Calculated properties

Ca2Au3In (R-3m) by r²SCAN -> ρ 9.83 g/cm³, atomization energy per atom 3.46 eV atom⁻¹, D(EF) 0.49 per eV per atom
BaCuOF2 (P4/mmm, #123) by the learned potential PET-MAD, at its own relaxed structure and not DFT's -> volume V after geometry optimisation with a machine-learned force field 13.50 Å³ per atom, E_f (MLIP energies, MLIP-relaxed geometries) -2.557 eV atom⁻¹, ΔE_MLIP vs. competing phases (all phases MLIP-relaxed) 261 meV atom⁻¹
nickel orthosilicate olivine by r2SCAN+U (remark: the magnetic order is undecided) -> magnetic moment 0.3 Bohr magnetons per atom
Mn4NCl5 (C2/m, #12) by r2SCAN+U+rVV10 -> ρ 3.62 g/cm³, decomposition energy (negative if stable) 57 meV atom⁻¹